Within HSE06-D3(BJ)//r2SCAN+rVV10, the reaction O-HfCl3* + Me2NNH2 → O-HfCl2(NHNMe2)* + HCl (co-reactant's ligand exchange; following O-H* + HfCl4 → O-HfCl3* + HCl; the grafted Hf is bonded to one O and one OH of the surface) on OH-terminated α-cristobalite SiO2(101), 4.9 single SiOH/nm² (A = 1.63 nm² per surface cell) (remark: not checked against measurements) is found to have an E_ads before reaction (negative = bound) of -1.18 eV, a reaction energy ΔE, separated reactants → separated products of 0.22 eV, a pre-desorption reaction energy, from separated reactants to adsorbed products of -0.20 eV and a desorption energy E_des (gaseous product) of 0.42 eV.

Within LAK on r2SCAN geometries, an In atom (bonded to 5 O; to 4 O without the defect; 2.40 Å from the defect) at interstitial H (charge +1; as a hydroxyl; nearest metals In at 2.4 Å, In at 2.7 Å, Zn at 2.8 Å, Ga at 2.8 Å and In at 2.9 Å) in amorphous InGaZnO4 (remark: such values missed their lab check, which had only other elements; a learned potential made the glass) is found to have a C_Q(¹¹⁵In) of -186 MHz.